Within DFT-PBEsol, RuWO5 (C2/c, No. 15) is found to have a density of states within about 0.4 eV of the Fermi level of 0.603 states/eV per atom, a spin polarisation near the Fermi level of -5.47 % and a largest spin moment on one atom of 0.181 μB.